| Crystal | Theory | Log10 of the density of mid-gap states [per eV and cm²] | Work of separation [J/m²] |
|---|---|---|---|
| Ti electrode on GaP(110) with a spacer of AlP 3 planes thick | DFT (PBEsol) | 13.07 | 2.35 |